## Sc3Hf4 (P63/m)
DFT (r2SCAN) results
formation energy: 0.0 eV/atom

## InPd2Ba5 (I4/mcm)
DFT (r2SCAN) results
formation energy: -0.5 eV/atom

## MnCa6O8 (Fm-3m)
r2SCAN+U results
formation energy: -3.0 eV/atom

## Cu2AsPO7 (Cm)
r2SCAN+U results
formation energy: -1.6 eV/atom

## AuSiAs (C2)
DFT (r2SCAN) results
formation energy: -0.1 eV/atom

## NpSnF6 (Fm-3m)
DFT (r2SCAN) results
formation energy: -3.3 eV/atom

## InGaSe3 (C2/m)
r2SCAN+rVV10 results
formation energy: -0.6 eV/atom

## Mo6Th2SrK2O24 (P-1)
DFT (r2SCAN) results
formation energy: -2.6 eV/atom

## YPO (Pnma)
DFT (r2SCAN) results
formation energy: -2.5 eV/atom

## LaNiSn3 (Pmn21)
DFT (r2SCAN) results
formation energy: -0.5 eV/atom

## TiInSe2 (P-6m2)
DFT (r2SCAN) results
formation energy: -0.9 eV/atom

## Ag3Pd6Fe (P21/m)
DFT (r2SCAN) results
formation energy: -0.1 eV/atom

## Al5RhCa (P4/mmm)
DFT (r2SCAN) results
formation energy: -0.5 eV/atom

## GaPd5La2 (I4mm)
DFT (r2SCAN) results
formation energy: -0.8 eV/atom

## Zn2RhNi (Fm-3m)
DFT (r2SCAN) results
formation energy: -0.4 eV/atom

## C9H9ClN4O (P-1)
r2SCAN+rVV10 results
formation energy: -0.1 eV/atom